DFT results

Task: estimate the r²SCAN+rVV10 result for an isolated slab with 8 metal-atom layers built from bulk P21/c HfO2 in the (110) orientation (adsorbate density 3 H2O/38 Å² on each face) (remark: not checked against measurements).
Answer: total energy referenced to the bulk monoclinic (P21/c) crystal and isolated H2O molecules at T = 0 K -82.4 meV per cation

Q: What does DFT (PBEsol) give for Al (Fm-3m, #225) (uniaxial tension along [100] superimposed on a constant hydrostatic pressure of 8 GPa, other stress components relaxed, stress and strain relative to the hydrostatic state) (remark: not checked against measurements; in r2SCAN an instability sets in before the peak)?
A: The theoretical tensile strength, taken at the first true-stress peak is 21.2 GPa and the engineering strain at the peak of the tensile stress–strain curve is 40 %.

Task: estimate the r²SCAN-D4/SMD//B3LYP-D4 result for the aqueous Al(OH)2(H2O)-SbH2 + HBr reaction (Al–Sb cleavage, AlSb cluster model) (pathway with the new ligand coordinating to the metal first, 3 additional explicit waters, preformed etchant complex at 1 mol/L) (remark: this method missed its lab check; includes the metal's uptake of water; the metal may hold too few waters).
Answer: reactant-complex free energy at 25 °C, referenced to the free reactants -19.5 kJ/mol, relative Gibbs energy of TS1 (Al-Br formation, 25 °C, separated reactants taken as zero) -5.1 kJ/mol, ΔG for forming the first intermediate, with the bond unbroken and a new non-water ligand on the metal, from the separate reactants at 25 °C -12.2 kJ/mol, free energy of the second transition state (Al–Sb bond breaking) relative to the isolated reactants at 25 °C 23.8 kJ/mol, Gibbs energy of the second intermediate relative to the separated reactants (with the bond broken and a new group other than water on the metal, 25 °C) -9.0 kJ/mol and G(TS3, H transfer) − G(isolated reactants) at 25 °C -15.5 kJ/mol

Q: What does HSE06 on r²SCAN+rVV10 geometries give for a free-standing ZrO2 slab (parent phase: polar orthorhombic Pca21, orientation: (011), cation layers: 8) (polarized along c, with OH⁻ and H⁺ bound to the positive and negative surfaces respectively, each at a coverage of 1 per 38 Å²) (remark: not checked against measurements; sensitive to the arrangement of H; the k-mesh can miss a band edge)?
A: The electron affinity from the bulk CBM at the positive polar surface is 2.59 eV and the EA (bulk band edge, negative polar face) is 1.26 eV.

Task: estimate the r2SCAN meta-GGA result for a Ga atom (bonded to 4 O; 3.30 Å from the defect) at an O vacancy holding one H (charge +1; as H on metal; the missing O was bonded to 2 In and 2 Zn; nearest metals Zn at 2.0 Å, Zn at 2.0 Å, In at 2.1 Å, Zn at 3.2 Å and Ga at 3.3 Å) in amorphous InGaZnO4 (cooled at 270 K/ps) (remark: not checked against measurements; a learned potential made the glass; includes a lasting rearrangement of the glass; without the cell's charged background, about 0.2 eV higher per unit of positive charge; with the core hole its sign may differ).
Answer: initial-state Ga 1s binding energy relative to the average for gallium in the defect-free film -0.28 eV and initial-state contribution to the Ga 1s binding energy shift, referenced to the same atom with no defect present -0.23 eV

Q: What does r2SCAN meta-GGA give for H_i defect in amorphous In-Ga-Zn oxide, cation ratio In:Ga:Zn = 2:1:1 (E_F − E_CBM = 0, Δμ = 0 with respect to ½H2) (remark: a learned potential made the glass; not checked against measurements; some of its traps are shallow in r2SCAN, and may ionise in a larger cell)?
A: The site-to-site variation (standard deviation) of ΔH_f for the defect with charge -1 is 0.44 eV.

Q: What does rev-vdW-DF2//r²SCAN+rVV10 give for a neutral Si atom on Al's site in clean AlN(11-20) (1.07 nm² cell) (remark: r2SCAN+rVV10 missed its lab check; the reference has a trapped carrier, so it depends on that one's depth)?
A: The segregation energy from the fifth atomic layer to the top atomic layer (negative if favourable) is -1.33 eV, the segregation energy from the fifth atomic layer to the second atomic layer (negative if favourable) is -0.74 eV and the segregation energy from the fifth atomic layer to the third atomic layer (negative if favourable) is -0.44 eV.

Task: estimate the HISS result for Si in place of C close to the boundary between the SiO2 film and the 4H-SiC(11-20) substrate (4H-SiC side of interface 2, depth 2.0 Å, site with 4 Si neighbors) (remark: one site in one model; includes a wider rearrangement of the stack; not converged with the cell's size; its depth differs with its charge; the same calculation in HSE06 missed its lab check).
Answer: thermodynamic transition level ε(+2/0) relative to the 4H-SiC valence band maximum 1.26 eV

Q: What does r²SCAN+rVV10//rev-vdW-DF2 give for the reaction Ir(acac)3(g) + 3/2 SiH(CH3)3(g) → Ir(s) + 3/2 SiH3OC(CH3)(CHC(CH3)(O))(g) + 3/2 Hacac(g) + 9/4 C2H4(g) (Hacac: acetylacetone (enol), acac: acetylacetonate) (remark: this method missed its lab check, putting depositions too far uphill)?
A: The electronic contribution to the reaction energy is 3.25 eV, the free energy of reaction, ΔG_r, at 200 °C and a partial pressure of 1 bar for each gas is 0.71 eV, the free energy of reaction, ΔG_r, at 300 °C and a partial pressure of 1 bar for each gas is 0.25 eV and the free energy of reaction, ΔG_r, at 400 °C and a partial pressure of 1 bar for each gas is -0.20 eV.

Task: estimate the RPBE//rev-vdW-DF2 result for the reaction SiClCH3* → CH3* + SiCl* on Ru(0001).
Answer: transition-state energy relative to the adsorbed reactant 0.72 eV

Q: What does r²SCAN+rVV10 give for the ligand transfer O* + Hacac → O-H* + acac*, which hands acac to a top Si atom (originally bonded to 4 O) on amorphous SiO2 containing 1.4 free OH per nm² (simulation cell with a 1.45 nm² cross-section parallel to the surface) (remark: not checked against measurements; one patch of a glass that a learned potential made; the site is in a strained three-membered ring; the surface is metastable, as it has a lower form)?
A: The initial-state adsorption energy E_ads (negative values indicate binding) is -1.66 eV, the E(product) − E(separated reactants) is -1.22 eV and the reaction energy (from the separated reactants to the product, in the surface's lowest form found) is -1.56 eV.

Q: What does vdW-DF2 give for HfCp(NMe2)3 adsorbed on bare RuO2(110) (intact molecule, surface coverage 0.85 nm^-2) (remark: the same calculation in r2SCAN+rVV10 missed its lab check; at best metastable, as a reacted form is lower in r2SCAN+rVV10)?
A: The binding energy to the surface (negative if bound) is -1.67 eV.

Q: What does ωB97M-V//ωB97X-D3(BJ) give for the gas-phase dissociation SiF3(NHMe)⁻ → SiF2(NHMe)⁻ + F (remark: not checked against measurements; the ion is at best metastable; a dipole-bound anion wouldn't show in this basis)?
A: The D(0 K) is 4.36 eV.

Task: estimate the transition-state theory on rev-vdW-DF2//r²SCAN+rVV10 result for the reaction InCp → In* + C5H5* (InCp = (cyclopentadienyl)indium) on amorphous Al2O3 with 7.2 OH per nm² (1.11 nm² cell, gas at 10 Pa) (remark: this method missed its lab check on sticking probabilities; a higher saddle may lie on the way; one patch of a glass that a learned potential made; other bonds change too; the adsorbed molecule has a nearly broken bond; the slab has a lower form; with estimated vibrations).
Answer: base-10 logarithm of the unimolecular rate constant from the adsorbed state in s⁻¹ at 250 °C 4.2

Task: estimate the DFT (PBEsol) result for the band of the C-H stretch of CH2 bonded to C and N (the 3rd highest in wavenumber of 3 such; one mode per cell) at the reacting site after the step Hf(NEtMe)4 → Hf(NEtMe)3* + NEtMe* on clean β-Si3N4(0001) surface (cell covering 1.5 square nanometres) (remark: not checked against measurements; the product may have lower forms; rough, from few k-points).
Answer: total in-plane IR intensity per cell (both components added) 540 km/mol

Task: estimate the harmonic transition-state theory on rev-vdW-DF2 result for the reaction Al(CH3)* → Al* + CH3* on Al/Sc-terminated Al3Sc(111) precovered with 13.8 Al per nm² (1.16 nm² cell) (remark: this method missed its lab check on clean surfaces' barriers).
Answer: lg(k_fwd/s⁻¹) at 200 °C 2.9, lg(k_fwd/s⁻¹) at 300 °C 4.5, lg(k_fwd/s⁻¹) at 400 °C 5.6 and log₁₀(k_−1/s⁻¹), reverse step, per site with θ = 1 for each reacting adsorbate, T = 300 °C 8.3

Task: estimate the r²SCAN+rVV10 on rescaled rev-vdW-DF2 geometries result for F_ad on the (111) face of Cu (lowest-energy site at a coverage of 2.0 F/nm²) (remark: the same calculation in rev-vdW-DF2 missed its lab check on pure metals).
Answer: adsorption energy (F taken from gaseous HF minus ½ H2, negative if exothermic) -0.50 eV

Task: estimate the HSE06 hybrid DFT result for LuNiAl2 (Cmcm, #63) (at the r2SCAN equilibrium geometry, lattice constants ordered a < c < b).
Answer: resistivity–mean free path product for transport along a, constant-λ approximation 11.7 ×10⁻¹⁶ Ω m², resistivity–mean free path product for transport along b, constant-λ approximation 18.5 ×10⁻¹⁶ Ω m², ρλ along the c axis at constant λ 24.5 ×10⁻¹⁶ Ω m² and ρλ product (constant mean free path, from the direction-averaged conductivity) 16.6 ×10⁻¹⁶ Ω m²

Task: estimate the ωB97M-V/SMD//B3LYP-D4 result for the aqueous cleavage of the B-O bond of [B(OH)3-OSiH3]⁻ (a cluster model of borosilicate glass) by acid hydrolysis with H3O⁺ (dissociative route in 1 M etchant with 3 extra explicit solvent waters) (remark: this method missed its lab check).
Answer: reactant complex (RC) electronic energy relative to infinitely separated reactants -88.3 kJ/mol, electronic energy of the first transition state relative to the separated reactants (B-O breaks) -65.1 kJ/mol, electronic energy of the intermediate relative to the separated reactants (with the bond broken and nothing in its place) -104.4 kJ/mol, electronic energy change from the separated reactants to the second transition state, in which a new B–O bond is formed -69.1 kJ/mol and ΔE_elec of the product complex vs. separated reactants -75.8 kJ/mol

Q: What does r²SCAN+rVV10//rev-vdW-DF2 give for the reaction Mo((CH3)3CN)2(HN(CH3)2)(N(CH3)2)(NH)* → Mo((CH3)3CN)2(N(CH3)2)(NH)* + HN(CH3)2* on Mo/N-terminated β-Mo2N(001) (remark: this method puts whole depositions too far uphill; the program warned about an electronic state)?
A: The reaction energy for separately adsorbed reactants and products is -1.69 eV.

Q: What does ωB97M-V/SMD//B3LYP-D4 give for the second transition state in the aqueous oxidation of the Si-H bond of Si-H at a corner of a ten-atom cage cut from silicon and capped with H, as on a (111) face (a cluster model of silicon) by HO2⁻ (3 further explicit waters, etchant at 1 mol/L, multistep oxidation; at this point: H-O forms, Si-H breaks and O-O breaks) (remark: probably too high, as this functional overestimates saddles with a long O-O bond)?
A: The WBI of the Si–H bond to the leaving group is 0.59, the IAO charge on the central Si atom is 0.43 e and the leaving-hydrogen IAO charge is -0.08 e.

Q: What does HSE06 on r²SCAN geometries give for an In atom (bonded to 5 O; 3.94 Å from the defect) at an O vacancy (charge 0; the missing O was bonded to 4 Ga; nearest metals Ga at 1.8 Å, Ga at 2.1 Å, Ga at 2.3 Å, Ga at 2.3 Å and Ga at 3.2 Å) in amorphous In-Ga-O with In:Ga = 1:2 (remark: such values missed their lab check, which had only other elements; a learned potential made the glass)?
A: The nuclear quadrupole interaction constant C_Q(¹¹⁵In) is -303 MHz.

Q: What does r²SCAN+rVV10 give for pseudomorphic Zr/W(100) (remark: this method missed its lab check on wetting; the slab's magnetism may be an artefact)?
A: The energy per atom to add ML 1, referenced to strain-free bulk metal (negative if wetting) is -1.79 eV, the incremental formation energy per atom of layer 2 vs. unstrained bulk metal is 0.19 eV, the incremental formation energy per atom of layer 3 vs. unstrained bulk metal is 0.05 eV, the excess surface energy of the monolayer-covered substrate over the bare substrate, bulk-metal reference is -2.87 J m-2, the mean adatom binding energy in the first ML, gas-phase atom reference (positive = bound) is 7.75 eV and the ΔE_bury per atom (first ML beneath one substrate layer) is 2.39 eV.

Task: estimate the r²SCAN+rVV10 result for scandium-doped tetragonal Hf0.5Zr0.5O2 (space group P42/nmc) with Sc on 6.25% of its cation sites and compensating vacancies on 1.56% of its O sites (epitaxial constraint: polar phase (111), biaxial strain +3%, orientation of lowest energy for this phase, 1 SQS, Hf15Zr15Sc2O63) (remark: not checked against measurements; the tetragonal cell is distorted, and is tetragonal only on average).
Answer: min(a_pc, b_pc, c_pc) 5.095 angstrom, intermediate pseudocubic lattice constant 5.134 angstrom and longest pseudocubic lattice parameter 5.231 angstrom